Calculated properties

We ran DFT (r2SCAN) on the strontium holmium copper oxide SrHo2CuO5 (Pnma, no. 62) and found that its electron effective mass along the b axis is 7.5 m₀ and its effective mass of electrons along the crystallographic a axis is 13 m₀.
We ran r²SCAN+rVV10 on C8H11Cl2N3O4 (P-1, no. 2) and found that its effective electron mass at 17° to the c direction is 1.5 m₀, its electron mass in a direction 17° away from the perpendicular to the b–c plane is 2.3 m₀ and its effective electron mass at 5° to the b* axis is 36 m₀.
We ran r²SCAN+rVV10 on C12H16N2O6S2 (P21/c, no. 14) and found that its conduction-band effective mass along c is 1.3 m₀ and its electron effective mass along the b axis is 2.8 m₀.
When the rubidium silver sulfide RbAg3S2 (C2/m, no. 12) is calculated with DFT (r2SCAN), the effective electron mass at 16° to the c direction is 0.25 m₀, the electron effective mass along the b axis is 0.26 m₀ and the electron mass in a direction 16° away from the perpendicular to the b–c plane is 0.30 m₀.